Computed values

We ran rev-vdW-DF2 on Zn₃GeO₄ in R3m, No. 160 (remark: doubtful: the gap is so narrow that the bands may be inverted) and found that its effective mass of electrons is 0.16 mₑ.
When MgCdTe₂ in R3m, No. 160 (biaxially strained by -1% in the (0001) plane) is calculated with PBEsol, the effective mass of electrons is 0.11 mₑ.
When SnGe₂N₄ in Pm, No. 6 (-2.25% axial strain along [100] at fixed cross-section) is calculated with PBE, the effective mass of electrons is 0.19 mₑ.
When Mg₂BeZn₃Te₆ in P3m1, No. 156 is calculated with PBEsol, the effective mass of electrons is 0.12 mₑ.
When Al₃InSb₂As₂ in Pmm2, No. 25 is calculated with SCAN, the effective mass of electrons is 0.11 mₑ.
We ran PBE on GaAlN₂ in P3m1, No. 156 (biaxially strained by +2.4% in the (0001) plane) and found that its effective mass of electrons is 0.22 mₑ.
We ran PBEsol+D3(BJ) on Ge3Si3N8 in Pm (+1% uniaxial strain along [001], other dimensions held) and found that its effective mass of electrons is 0.37 mₑ.
When InGaAlAs₃ in Cm, No. 8 is calculated with PBEsol, the effective mass of electrons is 0.04 mₑ.
We ran PBE+D3(BJ) on KNa2AsO4 in I-42m (on the lattice of KAg2AsO4) and found that its effective mass of electrons is 0.45 mₑ.
When sodium hexafluoroscandate in Fm3̄m, No. 225 is calculated with r2SCAN, the effective mass of electrons is 0.61 mₑ.
We ran PBE on scandium aluminate in R32, No. 155 (+1.2% [0001] uniaxial strain) and found that its effective mass of electrons is 1.81 mₑ.
We ran SCAN on AgAlSSe in Cc, No. 9 and found that its effective mass of electrons is 0.19 mₑ.
When Ga₃Al₃AsP₅ in P1, No. 1 (under an applied pressure of 2 GPa) is calculated with LDA, the effective mass of electrons is 0.39 mₑ.
We ran PBEsol on GeTi3O8 in R3m (+1.2% biaxial strain in the (0001) plane) and found that its effective mass of electrons is 1.30 mₑ.
When La₂ScAlO₆ in Fm3̄m, No. 225 is calculated with PBEsol, the effective mass of electrons is 0.57 mₑ.
When CsRbGe2Cl6 in P4/mmm is calculated with PBE, the effective mass of electrons is 0.14 mₑ.